Computed values

Within r²SCAN+rVV10, a freestanding (2̄01)-oriented film of θ-phase Al₂O₃ (C2/m, 10 cation layers thick) (indexed on a 11.8 × 2.9 × 5.6 Å cell, bare) (remark: not checked against measurements) is found to have a surface stress along the cell's 2.90 Å edge (positive if tensile) of -4.14 N/m, a surface stress perpendicular to the cell's 2.90 Å edge (positive if tensile) of -1.72 N/m and a magnitude of the shear surface stress along the cell's 2.90 Å edge of 0.00 N/m.